Within PBE, monoclinic In3Ga3Al2N8 (Cm, #8) (biaxial ε∥ = +1.5%, (100) plane) is found to have a directionally averaged hole effective mass (harmonic mean) of 0.374 m₀, a strain energy of 5.599 meV atom⁻¹ and a direction-averaged in-plane stress σip (positive for tension) of 4.486 GPa. monoclinic Mg4Zn3O7 (Cm, #8) (uniaxial strain ∥ [001]: +3%, transverse dimensions constant) was studied in PBEsol (remark: doubtful), where its directionally averaged hole effective mass (harmonic mean) equals 1.082 m₀.